DFT results

1. CrOF (P-3): the RPA on formation and cohesion (on r2SCAN's orbitals) E_coh (RPA) 4.76 eV per atom